1. monoclinic MgCd2PClI2 in Pm: r2SCAN meta-GGA (remark: doubtful) hole mass (harmonic mean over directions) 0.464 m_e
2. Pb4O2F2IBr in Cmm2: r2SCAN meta-GGA hole mass (harmonic mean over directions) 1.371 m_e, highest zone-centre vibration of the computed cell 432.4 cm⁻¹, energy of mixing from Pb2OFI and Pb2OFBr in the Cmme structure 4.258 meV/atom
3. Cs3Li2Br5 in Imm2: AM05 hole mass (harmonic mean over directions) 1.121 m_e
4. rhombohedral LaScCS in R3m: optB88-vdW (remark: doubtful: the gap is so narrow that the bands may be inverted) hole mass (harmonic mean over directions) 0.470 m_e